Computed values

1. Sn6SiO8(100) slab in #216, top layer 2 O, then Sn, from the bulk band edges: r2SCAN EA 3.59 eV
2. TlNdS2 in #166, fluorine at the sulfur position: r2SCAN+rVV10 with HSE06 band edges number of unpaired electrons per defect of charge +1 0.00, number of unpaired electrons per defect of charge 0 1
3. BaAgScSe2S(130) slab in #63, top layer Ag, then BaS, from the bulk band edges: HSE06 ionization potential (IP) 4.60 eV
4. Ca2YTaO6 in P21/c: r2SCAN energy above the convex hull 2 meV atom⁻¹, cohesive energy E_c 6.80 eV per atom, mass density 5.67 g/cm³, formation energy per atom including spin-orbit coupling -3.471 eV per atom
5. rhombohedral dibismuth triselenide in #166, nitrogen at the selenium position, 6c position, (x, y, z) = (0, 0, 0.21): r2SCAN+rVV10 with HSE06 band edges (remark: further charges may be stable) (−/3+) charge transition level above the VBM 0.04 eV, (−/3+) charge transition level below the CBM 0.78 eV
6. Zn0.75Mg0.25SiN2 in #33, substitutionally disordered alloy: r2SCAN E_form -1.07 eV per atom
7. monoclinic HfO2 in P21/c, C on O's site next to S on O's site: PBE0 (remark: the host may rearrange around C_O–S_O(+8); C_O–S_O(+8) may not be converged; C_O–S_O(+6) may not be converged; a level of C_O–S_O may be missing) (6+/8+) charge transition level above the VBM 1.03 eV
8. La2ZnPdO6 in P21/c, interstitial H: r2SCAN with HSE06 band edges number of unpaired electrons per defect of charge +1 0.00, number of unpaired electrons per defect of charge 0 1, number of unpaired electrons per defect of charge -1 0.00
9. Ca5(BO3)3F in #8, oxygen-on-fluorine antisite defect: HSE06 (remark: further charges may be stable) (−/0) charge transition level above the VBM 1.13 eV, (−/0) charge transition level below the CBM 4.91 eV
10. CsCl-type ruthenium monoaluminide(110) slab, top layer RuAl, then RuAl: r2SCAN specific surface energy 2.44 J m-2
11. Mn3(PO4)2 in P21/c, (011) surface, ending in half a plane of O over Mn, half a plane of O and P: r2SCAN+U specific surface energy 0.55 J m-2
12. magnesium monoxide in #225, lithium–vacancy complex (Li_Mg–Vac_O): r2SCAN (0/+) charge transition level above the VBM 2.43 eV, (−/0) charge transition level above the VBM 3.77 eV
13. ordered Bi2Te2.5Se0.5(100) slab in #12, top layer BiTe2, then Bi: r2SCAN+rVV10 Δz of surface Bi (positive away from the slab center) -0.30 Å
14. Ru3IrO8 in Immm, dilute V solute: r2SCAN (remark: it replaces Ru) ΔH_sol at saturation 0.35 eV, solute relaxation volume -1.8 Å³ per solute atom, magnetic moment of the solute atom -0.8 μ_B
15. BaSr2Al2 in #36: r2SCAN+rVV10 Al–Al nearest-neighbor distance 2.71 Å, d_NN(Sr–Al) 3.34 Å, d_NN(Ba–Al) 3.50 Å
16. zinc gallium sulfide in #111, nitrogen at the sulfur position: r2SCAN with HSE06 band edges emission FWHM at 300 K for electron capture in charge state 0 0.44 eV
17. 9R copper(01-12) slab, top layer Cu, then Cu and Cu: r2SCAN workfunction 4.59 eV [experimental value: Cu (phase not stated): work function = 4.65 eV (clean surface in vacuum)]
18. ZnIn2Se2S2 in P1, interstitial H, in the growth that favours it most: r2SCAN+rVV10 with HSE06 band edges formation energy in the +1 charge state with the Fermi level at the valence band maximum -0.09 eV, formation energy in the -1 charge state with the Fermi level at the valence band maximum 3.74 eV
19. Fe7Co in R-3m, (11-20) surface, ending in Fe7Co over Fe7Co: r2SCAN workfunction 4.90 eV
20. ordered BeTe0.6Se0.4 in #119, cobalt at the beryllium position, Wyckoff position 4e at (0, 0, 0.2): r2SCAN with HSE06 band edges (remark: further charges may be stable) free-to-bound emission linewidth at 300 K (hole capture in charge state -1) 0.26 eV
21. LaAu2Si2(001) slab in #139, top layer Si, then La and, on the other side, top layer 2 Au, then Si: r2SCAN mean specific surface energy 1.31 J m-2, directionally averaged mean tensile surface stress f 0.5 N/m
22. C2H7GdO8S in P-1, (001) surface, ending in H over H, from the bulk band edges: HSE06 EA 1.11 eV
23. Na2LuMoO4(PO4) in #73, niobium at the molybdenum position: r2SCAN with HSE06 band edges (remark: further charges may be stable) (−/0) charge transition level above the VBM 2.09 eV, (−/0) charge transition level below the CBM 3.62 eV
24. Ag2MnCr2Se6(13-1) slab in #12, top layer AgSe3, then MnCr2: r2SCAN Δz of surface Ag (positive away from the slab center) -1.17 Å, Δz of surface Se (positive away from the slab center) 0.35 Å